Calculations on the oxygen self-interstitial paired with substitutional tungsten on the indium site in InGaZnO4 (IGZO) [P2/m, No. 10] (Ga and Zn ordered in rows, charge +1, on the In site with 6 O at 2.17 to 2.23 Å, atom: In with 5 O at 2.08 to 2.28 Å, 2.1 Å from the defect) with PBEsol ΔSCF on r2SCAN geometries (remark: such values missed their lab check, which had only other elements) yield a core-level In 3d binding-energy shift (relative to the same site in the perfect crystal) of 0.60 eV and a core-level In 3d binding-energy shift (relative to the mean over In's sites in the perfect crystal) of 0.62 eV.